{"compound": "β-Si3N4", "space_group": "P63/m", "system": "magnesium replacing silicon complexed with carbon replacing silicon (Mg_Si–C_Si), q = 0", "method": "DFT-r2SCAN", "Bader charge of N (one atom 2.6 Å from the defect's centre) [e]": -1.59, "Bader charge of N (one atom 2.8 Å from the defect's centre) [e]": -1.87, "Bader charge of N (one atom 3.3 Å from the defect's centre) [e]": -2.28, "Bader charge of N (one atom 3.5 Å from the defect's centre) [e]": -2.32, "Bader charge of N (one atom 3.6 Å from the defect's centre) [e]": -2.32, "Bader charge of Si (one atom 3.7 Å from the defect's centre) [e]": 3.08}